According to DFT-HSE06, the B-Cu pair (B_Si–Cu_i) in low quartz (silica) (net spin moment: 0 μB for charge 0, 1 μB for charge -1) (remark: one charge is never the lowest (negative U); from an extrapolated curve; such barriers missed their lab check, and real ones can be far lower) has an electron capture barrier Eb (classical, CCD, initial charge state q = 0) of 0.36 eV, an activation barrier for capture of an electron at charge 0, Marcus model of 0.34 eV and a non-radiative hole-capture barrier by Marcus theory, starting from charge state -1 of 2.10 eV.
According to HISS, a Cu interstitial in α-aluminum oxide in R-3c, no. 167 (net spin moment: 0 μB for charge +1, 1 μB for charge 0) (remark: one charge is never the lowest (negative U); from an extrapolated curve; such barriers missed their lab check, and real ones can be far lower) has an electron capture barrier Eb (classical, CCD, initial charge state q = +1) of 0.21 eV and an activation barrier for capture of an electron at charge +1, Marcus model of 0.19 eV.